DFT results

| formula | system | functional | remark | site-averaged electrostatic potential difference φ_5 − φ_4 (layers indexed bottom to top) [mV] | net electron transfer from layer 4 to the overlying layer 5 [×10¹² cm⁻²] |
|---|---|---|---|---|---|
| 5-layer stack of MoS2 in AbA BcB AbA BaB CbC stacking | sites lettered from the bottom, anions in capitals | r²SCAN+rVV10 | not checked against measurements | 47.3 | -1.69 |